Computed values

At the r²SCAN level, Cs2MgCoAg2S4 (C222) shows a V/N of 27 Å^3/atom.